We ran PET-MAD-S 1.6 (machine-learned potential) on GeO8ScSiTa (I-4m2, tetragonal) and found that its volume per atom is 10.8 Å3/atom.
We ran HSE on WRu4 (I4/m) and found that its volume per atom is 13.8 Å3/atom.
We ran PET-OMat-S (machine-learned potential) on GePb3Sc2 (Pm, monoclinic) and found that its volume per atom is 24.6 Å3/atom.
When NNi8 (P42/mnm, tetragonal) is calculated with GGA-PBEsol, the volume per atom is 10.0 Å3/atom.